Computed values

K$_{4}$Sb$_{3}$ (space group Cmcm, no. 63) by PBE → mean atomic volume 41.5 Å3/atom
RuRh$_{2}$ (space group P$\bar{3}$m1, no. 164) by PBEsol → mean atomic volume 13.4 Å3/atom